DFT results

Pd7SnSe2 (space group I4/mmm)
functional: r2SCAN
number of electrons in occupied 4d states per Pd atom: 9.3
barycentre of the filled part of the Pd 4d band referenced to the Fermi energy: -2.97 eV
number of electrons in occupied 5s states per Sn atom: 1.4
barycentre of the filled part of the Sn 5s band referenced to the Fermi energy: -8.25 eV
number of electrons in occupied 5p states per Sn atom: 2.5
barycentre of the filled part of the Sn 5p band referenced to the Fermi energy: -4.32 eV